Simulation summary

Crystal; Case; Functional; Remark; Intensity-weighted band centre (harmonic) [cm⁻¹]
(101)-oriented alpha-cristobalite SiO2 with 4.9 Q3 Si-OH surface sites per nm²; "band of the O-H stretch of weakly hydrogen-bonded OH bonded to Si (the lower in wavenumber of 2 such; 2 modes per cell) at the reacting site before the step Ru(chd)(CO)3 → Ru(chd)(CO)2* + CO (chd = 1,3-cyclohexadiene), cell covering 1.6 square nanometres"; PBEsol; such values missed their lab check in r2SCAN+rVV10; 3492